Relaxed structures from a DFT study of the recoil ejection of F from the surface of initially bare amorphous InGaZnO4, then modified (added HF: 3.4 per nm²)

They can include metastable forms, forms that only their symmetry keeps from distorting, and reference structures, such as a clean host or a free molecule. Many lattices were held, and may come from another functional. Learned potentials proposed many of the starting structures, and made any amorphous part.

A slab (4 F, 12 Ga, 10 H, 12 In, 51 O and 12 Zn atoms), relaxed in r2SCAN with the first 49 atoms held:
101
Lattice="10.829 0 0 0.3179 10.7511 0 0 0 26" pbc="T T F"
H 6.159 1.301 2.038
H 9.985 6.903 2
O 6.706 1.677 2.732
H 1.831 8.44 2.737
O 10.09 6.826 2.95
O 8.868 9.608 3.05
H 6.772 5.285 3.134
O 2.513 8.651 3.381
H 3.297 10.146 3.561
Zn 3.717 7.121 3.902
Zn 6.086 3.032 4.03
O 6.423 4.947 3.963
O 2.601 5.678 4.016
In 7.698 0.346 4.124
Zn 0.766 6.134 4.088
Ga 9.493 8.29 4.071
O 3.888 10.652 4.162
O 5.386 7.717 4.442
O 4.489 2.702 5.114
O 0.259 7.92 5.051
O 1.716 3.176 5.243
Zn 1.709 9.127 5.236
Ga 4.83 9.322 5.173
O 7.258 2.042 5.269
In 2.622 1.39 5.402
H 9.552 5.044 5.396
O 10.501 5.272 5.447
O 6.345 10.305 5.376
O 8.415 7.617 5.45
In 3.377 4.463 5.578
In 6.727 6.307 5.645
O 9.246 10.389 5.787
O 0.994 0.127 5.881
O 3.435 8.629 6.243
In 5.629 1.426 6.6
O 8.09 4.944 6.619
O 4.987 5.459 6.582
Ga 10.218 0.599 6.681
O 9.913 2.411 6.734
Zn 8.079 2.971 6.749
In 10.23 7.105 6.838
In 7.68 9.351 6.783
In 0.573 3.853 6.89
O 3.678 0.929 7.12
O 2.184 5.177 7.183
Zn 4.381 7.154 7.381
O 6.287 7.765 7.385
O 6.467 2.804 7.964
Zn 2.419 8.977 7.968
O 0.577 8.483 7.898
O 6.603 0.087 7.972
O 1.535 2.379 8.177
O 10.399 5.523 8.217
Zn 5.652 4.568 8.313
Ga 8.666 4.966 8.441
O 8.782 8.324 8.425
O 9.979 0.334 8.527
Ga 2.895 1.198 8.869
O 3.289 7.318 8.945
Ga 7.138 7.556 9.128
Ga 10.287 9.328 9.091
O 8.926 3.281 9.209
O 7.165 5.711 9.209
In 2.28 5.461 9.279
O 3.008 10.124 9.331
In 10.744 2.135 9.482
In 6.5 1.237 9.615
O 4.239 4.629 9.687
O 4.421 1.671 9.905
Zn 4.07 8.604 10.244
O 5.981 8.56 10.158
O 1.621 1.365 10.551
O 1.064 4.182 10.595
F 1.037 6.733 10.746
Ga 4.729 3.267 10.792
O 10.833 9.665 10.84
O 6.584 2.927 11.014
Ga 8.381 3.318 11.01
O 7.428 0.055 11.089
Zn 1.921 10.292 11.166
O 8.337 7.845 11.255
O 9.744 2.111 11.478
O 9.082 4.904 11.545
Ga 7.067 9.174 11.539
Zn 9.234 0.323 11.797
Ga 10.96 5.356 11.777
O 3.084 8.937 11.891
In 1.573 2.644 12.148
Zn 10.323 8.343 12.094
O 3.675 3.21 12.347
Ga 8.387 6.387 12.428
H 3.628 9.161 12.658
O 10.215 6.68 12.928
H 3.836 3.917 12.987
F 6.104 8.951 13.035
F 1.329 0.89 13.17
O 0.923 4.324 13.226
F 9.506 9.783 13.216
O 6.943 6.078 13.427
H 6.474 6.915 13.579
H 0.453 4.341 14.069
